{"formula": "Ca₄Mn₂RuO₉", "sg": "No. 1", "xc": "r2SCAN+U", "mass density [g/cm³]": 4.38, "energy relative to competing phases [meV atom⁻¹]": 90}
{"formula": "ScCoSb", "sg": "Pnma", "case": "no spin", "xc": "r2SCAN meta-GGA", "volume [Å^3/atom]": 17.7}